Calculated properties

MgAgAs [P4/nmm] by r²SCAN => E_form -0.4 eV atom⁻¹
AlSiSb [P3m1] by PET-MAD-S 1.6 (machine-learned potential) => elastic stiffness constant C44 31.14 GPa, highest Γ-point phonon frequency of the simulation cell 438.1 cm-1, Poisson's ratio ν_H in the Hill approximation 0.264, empirical-model Hv 5.157 GPa, polycrystalline longitudinal elastic wave velocity v_l 5.342 km/s, polycrystalline shear wave velocity 3.026 km/s
La-Ag-Al-In compound LaAg2AlIn [I4mm], 1:1 superlattice by PET-OMat-S (machine-learned potential) => E_form -0.3 eV atom⁻¹
Ti-Cu-Ni compound Ti2Cu5Ni5 [Pmma], 2:2 superlattice by HSE06 => E_form -0.1 eV atom⁻¹